Simulation summary

Calculations on hexagonal barium dibromide with r²SCAN+U, at the ground state's structure yield an estimated depth of the Eu²⁺ 5d level below the conduction band minimum of 0.69 eV.

With r²SCAN+U, at the ground state's structure, we obtain for Sr6Mg7H26 (space group No. 12) an estimated depth of the Eu²⁺ 5d level below the conduction band minimum of 0.66 eV.